r²SCAN on HSE06 geometries predicts that Mg on Al's site next to S on N's site in wurtzite AlN (P63mc) (charge +1, spin 1/2, about Cs symmetry, nucleus: Al with 4 N at 1.86 to 1.96 Å, 1.96 Å from the atom with the most spin) (remark: the isotropic part lacks core polarization) has an isotropic ²⁷Al hyperfine coupling a of -24.7 MHz and an axial ²⁷Al hyperfine coupling b (A∥ = a + 2b) of 1.99 MHz.

r²SCAN on HSE06 geometries gives the tantalum interstitial (Taᵢ) in sapphire (Al₂O₃) (charge 0, spin 1/2, about C1 symmetry, nucleus: Al with 5 O at 1.78 to 2.06 Å, 2.31 Å from the atom with the most spin) (remark: the isotropic part lacks core polarization) an isotropic ²⁷Al hyperfine coupling a of -21.8 MHz and an axial ²⁷Al hyperfine coupling b (A∥ = a + 2b) of 0.81 MHz.